Calculated properties

compound; case; method; remark; result
reaction Rh(acac)2* + H* → Rh(acac)* + Hacac* on Al/Rh-terminated RhAl(110); Hacac: acetylacetone (enol), acac: acetylacetonate; harmonic transition-state theory on RPBE//rev-vdW-DF2; "the saddle is only one stage's, and another may be higher; a lower path, on which other bonds change too, may exist; the barrier may be far too high, as the path may not begin at the reactant's lowest pose; DFT didn't follow the whole path"; "log10(kf/s⁻¹) at 200 °C, per site at unit coverages -0.3; log10(kf/s⁻¹) at 300 °C, per site at unit coverages 2.2; log10(kf/s⁻¹) at 400 °C, per site at unit coverages 4.0; lg(k_rev/s⁻¹) at 300 °C, site-normalised, unit coverages 2.7"
the aqueous cleavage of the Si-As bond of SiH2(OH)-AsH2 (a cluster model of arsenic-doped silicon) by acid hydrolysis with H3O⁺; 3 further explicit waters, etchant at 1 mol/L, associative path; DLPNO-CCSD(T)/CBS//B3LYP-D4 plus ωB97M-V/SMD solvation; "this method missed its lab check; no saddle was found, so a constrained structure stands in for it; in ωB97M-V/SMD it lies below a neighboring minimum, so is no barrier from that side; probably too high, as the hydronium must stay beside the bond"; Gibbs energy at 25 °C of the second transition state, where the silicon–oxygen bond forms, referenced to infinitely separated reactants 66.8 kJ/mol
bilayer of SnSSe (Se-Sn-S from the bottom) on GaSe sliding from AbbA BaC to AbbA CbA stacking; sites lettered from the bottom, anions in capitals, strained to a common lattice; r2SCAN+rVV10; not checked against measurements; "a 3.744 Å; biaxial strain in the GaSe layer -0.19 %; biaxial strain in the SnSSe layer (Se-Sn-S from the bottom) 0.21 %; lone-SnSSe-layer potential step magnitude on this lattice 0.302 V; change in the electrostatic potential jump, upper minus lower vacuum 24.0 mV; out-of-plane 2D switchable polarisation (magnitude of ΔPz/2) 0.106 pC/m"
adsorbate-free Co(0001) surface; ordered monolayer of the alkyne C8H6 (R-C≡CH → RCC* + ½ H2, R = phenyl), 3.81 molecules per nm², 2 per cell; BEEF-vdW on rev-vdW-DF2 geometries; "not checked against measurements; uncertain by about 0.2 μB"; change in spin moment of the ferromagnetic slab upon adsorption -1.1 μB per molecule
bare rutile GeO2(110); etch step CH3F(g) → CH3 (on 1 O) + F (on 1 Ge) (CH3F breaking its C-F bond), 1.07 nm² cell; r2SCAN+rVV10; "not checked against measurements; sensitive to the slab's thickness"; "Ea (from the adsorbed state) 1.52 eV; ΔETS vs. isolated reactants 0.66 eV; Ea,rev 2.69 eV"
an extra La atom in silicon-rich hydrogenated amorphous silicon nitride (SiN:H) with 13% H; charge +1, mean over cells; HSE06 on r2SCAN geometries; "not checked against measurements; the glass is a bond-switching model"; overall barrier to travel 10 Å from the most stable position 3.06 eV
Cl_O in a-InGaZnO₄ (cooling rate 3 K/ps); at an O site originally bonded to Zn at 1.98 Å, In at 2.15 Å, In at 2.17 Å, In at 2.19 Å; DD-PBE0; "a learned potential made the glass; not checked against measurements; one site in one model"; Fermi level, counted upwards from the conduction band minimum, at which the ion takes two electrons and parts into a neutral O vacancy and a distant ion (charge +1) 0.17 eV
nickel adatom on gold (111); -; r2SCAN+rVV10; this method missed its lab check on metal adatoms; adsorption energy referenced to the isolated gas-phase atom (negative if bound) -3.026 eV